DFT results

Experiment gives Sb2S3 (phase not stated) a formation enthalpy of -33.9 kcal/mol (lilac form; from rhombic S).
Q: What does r2SCAN+rVV10 give for Sb2S3 (C2/m)?
A: The formation energy per atom is -0.27 eV atom⁻¹.

Task: estimate the r2SCAN result for Hf3C2N (P-3m1).
Answer: formation energy per atom -1.42 eV atom⁻¹

Task: estimate the r2SCAN+rVV10 result for W2MoTe4Se2 (P3m1).
Answer: formation energy per atom -0.29 eV atom⁻¹

Q: What does r2SCAN give for VCuO3F (P-1)?
A: The formation energy per atom is -2.06 eV atom⁻¹.